Calculated properties

At the SevenNet-0 (machine-learned potential) level, RhCu2Ga (space group P4/mmm) shows a formation energy of -0.30 eV per atom.

At the DFT (PBEsol) level, TaW3Si8 (space group Pmmm) shows a formation energy of -0.47 eV per atom.

According to PET-OMAD-S (machine-learned potential), Y2ScAg3 (space group P4/mmm) has a formation energy of -0.32 eV per atom.

At the mBEEF level, ZrGe2CuN (space group P4/mmm) shows a formation energy of 0.08 eV per atom.

At the r2SCAN+D3(BJ)-ATM level, ZnAl2SnO6 (space group R3) shows a formation energy of -2.51 eV per atom.

According to LAK, Sr2AuO2F (space group R-3m) (remark: doubtful: it includes the strain energy of another functional's geometry) has a formation energy of -2.67 eV per atom.

According to PET-MAD-S 1.6 (machine-learned potential), TiNbCN (space group P-3m1) has a formation energy of -1.04 eV per atom.

At the PET-OMat-S (machine-learned potential) level, BaCaAuAg (space group F-43m) shows a formation energy of -0.48 eV per atom.

At the r2SCAN+D3(BJ) level, Sr2MgB2S6 (space group C2/m) (remark: doubtful: it includes the strain energy of another functional's geometry) shows a formation energy of -1.48 eV per atom.

According to DFT-LDA, CaScCuTe3 (space group Cmcm) has a formation energy of -1.10 eV per atom.

At the WC level, AlRhF6 (space group R-3) shows a formation energy of -2.44 eV per atom.

According to HSE06 hybrid DFT, NiIn2SnBi (space group P3m1) has a formation energy of 0.03 eV per atom.

According to r2SCAN meta-GGA, MgGeAs2O8 (space group C2/m) has a formation energy of -1.73 eV per atom.

According to r2SCAN+SOC, ScZrV2P2 (space group I4mm) has a formation energy of -1.22 eV per atom.

At the DFT (PBEsol) level, Hf2ZrAg (space group P4/mmm) shows a formation energy of -0.06 eV per atom.

At the r2SCAN meta-GGA level, NaGaSeTe (space group I2_12_12_1) shows a formation energy of -0.86 eV per atom.

According to PET-OMat-S (machine-learned potential), RbKNaP (space group P6_3mc) has a formation energy of -0.25 eV per atom.

According to PET-OMat-S (machine-learned potential), Cd3Hg3S4Te2 (space group P3m1) has a formation energy of -0.34 eV per atom.

According to DFT (PBEsol), BaPbCdO2Br2 (space group Cm) has a formation energy of -1.66 eV per atom.

At the r2SCAN meta-GGA level, SrZnCuGe2 (space group I-4m2) shows a formation energy of -0.43 eV per atom.

According to r2SCAN+rVV10, MnAuF6 (space group R-3) (remark: doubtful: it includes the strain energy of another functional's geometry) has a formation energy of -2.00 eV per atom.

At the SevenNet-0+D3(BJ) (machine-learned potential) level, SrBiAsO6 (space group P312) shows a formation energy of -1.64 eV per atom.

According to rSCAN, W2TaSi2C5 (space group P3m1) (remark: doubtful: it includes the strain energy of another functional's geometry) has a formation energy of 0.20 eV per atom.

According to r2SCAN meta-GGA, CaHfGeO5 (space group C2/c) has a formation energy of -3.01 eV per atom.